{"compound": "bare Rh(111)", "system": "surface Rh atom (bonded to 9 Rh, and to C of the adsorbate; 0.1 Å above the adsorbate-free surface's top heavy atom) beside the adsorbed product of the step Me* → CH2* + H* (earlier: Me is adsorbed alone), coverage 1.01 per nm²", "method": "r2SCAN+rVV10", "remark": "the product may have lower forms", "minimum bond distance r_min(Rh–Rh) [Å]": 2.66, "largest bonded Rh–Rh distance [Å]": 2.74, "r(Rh_surf–C_ads) [Å]": 2.01}